DFT results

Pt3Cu2 in P4/m was studied in r²SCAN, where its density of states within about 0.4 eV of the Fermi level equals 0.854 states/eV per atom.

Ni substituting for Pd (NiPd) (4-fold site) in BaPd2P2 in Cmme (1 in every 12 substituted) was studied in HSE (remark: doubtful: the cell isn't fully relaxed), where its density of states within about 0.4 eV of the Fermi level equals 0.413 states/eV per atom.

Within BEEF-vdW, Ge substituting for Sn (GeSn) (site 1 of 3) in Ba2CuZn3Sn4 in C222 (1 in every 12 substituted) is found to have a density of states within about 0.4 eV of the Fermi level of 0.340 states/eV per atom.

Within r²SCAN+SOC, a neutral Pd vacancy in Ba2Sr2Pd in P4/mmm (30-atom cell) is found to have a density of states within about 0.4 eV of the Fermi level of 0.878 states/eV per atom.

Within mBEEF, Se substituting for P in Ti4P3 in I-43d (1 in 12) is found to have a density of states within about 0.4 eV of the Fermi level of 0.689 states/eV per atom.

Ti6Rh7Al16 in Fm-3m was studied in rev-vdW-DF2, where its density of states within about 0.4 eV of the Fermi level equals 0.570 states/eV per atom.

YPb3 in Pm-3m was studied in optB88-vdW, where its density of states within about 0.4 eV of the Fermi level equals 0.576 states/eV per atom, its shear modulus (Hill average) equals 8.70 GPa, its Young's modulus (Hill average) equals 24.65 GPa, its elastic constant C11 equals 53.12 GPa, its elastic constant C12 equals 46.75 GPa and its elastic constant C44 equals 16.59 GPa.

A neutral P interstitial in Ca4GaP in P4/mmm (24-atom cell) was studied in r²SCAN, where its density of states within about 0.4 eV of the Fermi level equals 0.364 states/eV per atom.

Within r²SCAN+SOC, CaPtIn5 in P4/mmm is found to have a density of states within about 0.4 eV of the Fermi level of 0.320 states/eV per atom.

Within GGA-PBEsol, Nb substituting for Ta (NbTa) in TaRh in P2_1/m (1 in every 16 substituted) is found to have a density of states within about 0.4 eV of the Fermi level of 0.746 states/eV per atom.

Within HSE12s, N substituting for O (site 1 of 3) in Ca2Co3O8 in C2/m (1 in 16) is found to have a density of states within about 0.4 eV of the Fermi level of 0.000 states/eV per atom, a net spin moment of the cell of 7 μB and a largest spin moment on one atom of 1.068 μB.

PdPt23Te12 in Cm was studied in HSE, where its density of states within about 0.4 eV of the Fermi level equals 0.371 states/eV per atom.